Computed values

Crystal  System  Theory  Remark  Reactive adsorption energy from the gas (negative if exothermic) [eV]
dried amorphous SiO2 with strained, exposed Si sites, 1.4 free OH/nm² and adsorbed SiF4  coverage 0.69 per nm², reacted: split into SiF3 (on O) and F (on Si), 1 Si-F bond opened  rev-vdW-DF2//r2SCAN+rVV10  the same calculation in r2SCAN+rVV10 missed its lab check; one small patch, and a learned potential made the glass; the surface is metastable, as it has a lower form; other products may be lower  -2.95